First-principles data

With r2SCAN+rVV10, we obtain for strontium- and molybdenum-codoped HfO$_2$, space group Pbcn (No. 60), cation-site fractions 6.25% Sr and 6.25% Mo (stress-free, one quasi-random Hf28Sr2Mo2O64 cell) a volume per cation site of 36.07 Å³.

Calculations on Zn/W co-substituted Pca2₁ Hf$_{0.5}$Zr$_{0.5}$O$_2$ (Zn on 3.12% of cation sites, W on 3.12% of cation sites) (stress-free, one quasi-random Hf15Zr15ZnWO64 cell, uniform polarization reversal through the tetragonal structure) with r2SCAN+rVV10 (remark: the tetragonal structure is no minimum here, so the path may pass by others) yield a volume per cation site (at the transition state) of 33.52 Å³ and a calculated band gap (at the transition state) of 3.10 eV.